First-principles data

crystal  symmetry  case  method  remark  result
W  Im-3m  randomly placed Ni atoms on W sites, 12.0 per 100 lattice sites  DFT (PBEsol)  -  root mean square deviation (RMSD) of atomic positions from the lattice sites 0.06 angstrom; largest eigenvalue of the strain tensor relative to the volume-matched perfect crystal, in any cell, accurate to within 2 points 0.4 %
Si–N bond-breaking reaction between HF$_{2}$⁻ and Si(NH$_{2}$)$_{2}$-NH in the Si3N4 model ring Si(NH$_{2}$)$_{2}$NH(SiH$_{2}$NH)$_{3}$ under aqueous conditions  -  1 M etchant, 3 more waters treated explicitly, associative channel  PBE0-D3(BJ)/SMD//B3LYP-D4  this method missed its lab check; probably overstates the barrier, as another protonated group would leave first; ωB97M-V's Si-N barriers are far below those from measured etch rates  maximum Gibbs energy rise from the reactants or any minimum to a later transition state at 25 °C 55.4 kJ/mol; log10 of the per-bond transition state theory rate in s⁻¹ at 25 °C in 1 M etchant 3.1